We ran r2SCAN on HSE06 geometries on the germanium-germanium pair (Ge_Al–Ge_Al) in α-aluminum(III) oxide (charge +1, spin 1/2, about C3 symmetry, nucleus: O with 4 Al at 1.85 to 1.98 Å, 4.14 Å from the atom with the most spin, mean of 3 alike) (remark: this charge is never the stable one) and found that its e²qQ/h for ¹⁷O is 2.12 MHz and its net spin within the atom's Voronoi cell is 0.005 electrons.